At the HSE level, near-interfacial V_O defect containing 2 added F atoms, a-HfO<sub>2</sub> on a-InGa<sub>3</sub>Zn<sub>2</sub>O<sub>8</sub> (within non-crystalline InGa<sub>3</sub>Zn<sub>2</sub>O<sub>8</sub>, 6.3 Å from interface no. 1) (remark: one site in one model; shallow levels aren't counted) shows an equilibrium charge state over the entire bandgap of amorphous InGa<sub>3</sub>Zn<sub>2</sub>O<sub>8</sub> of 0.00 e. According to r²SCAN, oxygen-vacancy–hydrogen complex near the interface of an amorphous Al<sub>2</sub>O<sub>3</sub> film on amorphous InGa<sub>3</sub>Zn<sub>2</sub>O<sub>8</sub> (within non-crystalline InGa<sub>3</sub>Zn<sub>2</sub>O<sub>8</sub>, 0.3 Å from interface no. 1) (remark: one site in one model; shallow levels aren't counted; the passivant doesn't stay bonded at the defect; includes a wider rearrangement of the stack; its depth differs with its charge) has an equilibrium charge state over the entire bandgap of amorphous InGa<sub>3</sub>Zn<sub>2</sub>O<sub>8</sub> of 3 e.